- BaCaRuAlO6 (space group F-43m): r2SCAN meta-GGA (remark: not the ground state) net moment 0.3 μB per atom